Computed values

With r2SCAN molecular dynamics, we obtain for the recoil ejection of SiH from the surface of β-Si₃N₄(0001) with 6.0 Si–H bonds and 6.0 NH groups per nm² (kick along the outward normal to the group SiH as a whole, which has 3 Si-N bonds to the surface and whose Si lies 1.16 Å below the highest atom, 1.50 nm² cell at 0 K) (remark: not checked against measurements; may be off, as the trajectory didn't conserve energy well) an estimated outward kinetic energy of the ejected SiH₂(NH) after a recoil of 19.9 eV of 0.12 eV.